compound	system	functional	remark	energy of the transition state less that on the clean surface, both relative to the gas [eV]
the reaction cyclo[CCCHCHCH]* → CHCHCHCC* on Al-terminated RuAl(100) precovered with 5.6 Cl per nm²	1.07 nm² cell	optB88-vdW//rev-vdW-DF2	the same calculation in rev-vdW-DF2 missed its lab check on clean surfaces' barriers; the search may have missed a lower arrangement of the layer	0.34
reaction Ru(C6H6)(chd)* → Ru(cyclo[CH2CHCHCHCHCH])(C6H6)* + H* on Ru(0001) precovered with 5.0 O per nm²	1.59 nm² cell, chd: 1,3-cyclohexadiene	RPBE//rev-vdW-DF2	-	0.44
dissociation of adsorbed MoO(C₆H₆) into adsorbed Mo(C₆H₆) and O on O-precovered Mo(110) (10.7 O atoms per nm²)	1.12 nm² cell	optB88-vdW//rev-vdW-DF2	the same calculation in rev-vdW-DF2 missed its lab check on clean surfaces' barriers; the layer has a lower arrangement that the search missed; the barrier may be far too high, as the path may not begin at the reactant's lowest pose; the layer rearranges into a higher form than its reference, and a lower one may exist; only an estimate, as no saddle converged; it binds differently on the clean surface	1.75
reaction Cu(acac)2* → Cu(CH3C(O)CHC(CH2)O)(acac)* + H* on Al-terminated θ-CuAl2(001) precovered with 21.9 Cu per nm²	1.83 nm² cell, acac: acetylacetonate	r2SCAN+rVV10//rev-vdW-DF2	the same calculation in rev-vdW-DF2 missed its lab check on clean surfaces' barriers; counts from the reactant's rearranged layer; the top may be too high, as its layer is in a higher form than the reactant's; the layer is metastable; the clean surface was searched harder than the layer; it binds differently on the clean surface	-0.06